Simulation summary

Task: estimate the hybrid DFT (HSE06) result for CaGaPdSr (C2, No. 5).
Answer: near-Fermi-level density of states (DOS, window half-width ≈ 0.4 eV) 0.492 states/eV per atom

Q: What does DFT (r2SCAN) give for the neutral Au vacancy in AuCo3N (Pm-3m, No. 221) (35-atom supercell)?
A: The near-Fermi-level density of states (DOS, window half-width ≈ 0.4 eV) is 0.546 states/eV per atom, the spin polarization near EF is -69.22 %, the cell spin magnetic moment is 36.25 Bohr magnetons and the largest on-site spin moment is 1.733 Bohr magnetons.